Computed values

Within r2SCAN, largely disordered LaRe on amorphous HfO2 with 7 O/nm² between them (remark: a learned potential made the glass) is found to have a work function of the separated electrode of 2.692 eV. an Y3Tl/a-ZrO2 stack was studied in r2SCAN (remark: a learned potential made the glass), where its work function of the separated electrode equals 3.121 eV. a crystalline HfZrN2/a-HfO2 stack, with 2 O/nm² at the interface was studied in r2SCAN (remark: a learned potential made the glass), where its work function of the separated electrode equals 4.510 eV and its work per unit area to separate the interface without relaxation equals 4.008 J/m². Hf3Mo on amorphous Al2O3 was studied in r2SCAN (remark: a learned potential made the glass), where its work function of the separated electrode equals 3.429 eV and its work per unit area to separate the interface without relaxation equals 3.593 J/m².